First-principles data

Q: What does r2SCAN-D4 give for the system with formula SnHClBr(CH₃)?
A: The lattice energy is 68.4 kJ/mol and the molar volume is 84.0 cm³/mol.

Task: estimate the r2SCAN-D4 result for the system with formula CF₂(CN)₂.
Answer: lattice energy 43.8 kJ/mol and density 1.72 g/cm³

Task: estimate the VASP (PBE-MBD) result for SiF2I2.
Answer: lattice energy 41.9 kJ/mol, molar volume 92.4 cm³/mol and density 3.46 g/cm³

Q: What does our DFT code (rVV10) give for the system with formula SiHFClI?
A: The lattice energy is 59.7 kJ/mol, the molar volume is 71.5 cm³/mol and the density is 2.94 g/cm³.